Computed values

orthorhombic CaZnSSe (Pmm2); GW (G0W0 from HSE06); theoretical band gap E_g: 3.40 eV
cubic Zr₃Zn (Pm-3n); r²SCAN-L; formation enthalpy: -0.11 eV atom⁻¹
tetragonal CrAu₅ (P4/mmm); PBEsol+SOC (remark: not the ground state); net spin moment: 0.62 μ_B/atom
trigonal PbBeZn₂S₄ (P3m1); DFT (PBEsol); cell volume per atom: 20.7 Å3/atom
FeNi4 (Immm), +1.5% biaxial strain in the (100) plane; DFT (PBEsol); lowest ω_opt(Γ) (< 0 if imaginary): 117.8 cm⁻¹
monoclinic In₅AsSb₄ (Cm); DFT-LDA; cell volume per atom: 32.4 Å3/atom
monoclinic Ge₅SSeTe₃ (Cm), -1% equibiaxial strain in (001); HSE06 hybrid DFT (remark: doubtful: two programs disagree under PBEsol); distance from tellurium to the furthest atom in its first coordination sphere: 3.257 Å
orthorhombic CsRb₄Cl₅ (Immm); DFT (PBEsol); ε_s: 5.7
rhombohedral Cd₃MgS₂Te₂ (R3m); DFT (PBEsol); single-crystal elastic constant C44: 12.29 GPa; Poisson's ratio (Hill): 0.360; polycrystalline longitudinal elastic wave velocity v_l: 3.683 km/s; transverse acoustic velocity v_T in polycrystalline form: 1.720 km/s; elastic Debye temperature θ_D: 188.1 K
chalcopyrite AgAlTe₂, +1.6% strain applied along the [110] axis; WC; theoretical band gap E_g: 1.02 eV; vs experiment: unstrained AgAlTe2 (chalcopyrite, I-42d): band gap = 2.2 eV
half-Heusler ZrRhBi; MACE-MPA-0+D3(BJ) (machine-learned potential); compression modulus: 149 GPa
trigonal CsRbCd₂P₂ (P-3m1); TM; electron effective mass m*: 0.06 m_0
orthorhombic Cs₂AuBr (Cmcm); DFT (PBEsol); theoretical direct gap E_g,dir: 0.467 eV
cubic Mg₄SnSiO₈ (F-43m); DFT (PBEsol); theoretical band gap E_g: 3.12 eV
tetragonal CuZn₂GaTe₄ (I-42m), -1.6% equibiaxial strain in (100); r2SCAN meta-GGA; lowest ω_opt(Γ) (< 0 if imaginary): 57.03 cm⁻¹
VIr3 (Pm-3m); DFT (PBEsol); mass density: 19.05 g/cm3; mean nearest-neighbour (NN) spacing: 2.684 Å; unit-cell parameter a: 3.796 Å; Ir-site bond length averaged over the 12 nearest neighbours: 2.684 Å; vs experiment: a = 3.812 Å (L1_2)